Simulation summary

| formula | space group | functional | electrons per atom (filled shells, Ba 5p) | band centre from the valence band top (filled shells, Ba 5p) [eV] | electrons per atom (filled shells, Ga 4s) | band centre from the valence band top (filled shells, Ga 4s) [eV] | electrons per atom (filled shells, Ga 4p) | band centre from the valence band top (filled shells, Ga 4p) [eV] |
|---|---|---|---|---|---|---|---|---|
| BaCaF7Ga | P2/c, #13 | r2SCAN | 5.9 | -8.56 | 0.4 | -5.02 | 0.6 | -3.19 |